Simulation summary

amorphous SiO2 surface bearing 4.1 OH groups per nm², reaction O-H* + CoCp2 → O-Co(C5H5)* + CpH (CoCp2 = bis(cyclopentadienyl)cobalt) at a full inhibitor layer of acetic acid (bound by AcOH + OH* → C2H3O2* + H2O; 3.4 per nm²), 1.45 nm² periodic slab model
functional: HSE06-D3(BJ)//r²SCAN+rVV10
remark: not checked against measurements; an unconfirmed saddle; one patch of a glass that a learned potential made; the slab has a lower form
transition-state level, with the zero of energy at the separated reactants: 1.26 eV
E_TS − E_IS, with the adsorbed state as initial state (IS): 1.91 eV
transition-state destabilization by the inhibitor (positive if raised), inhibited minus uninhibited surface at their respective best sites: 1.13 eV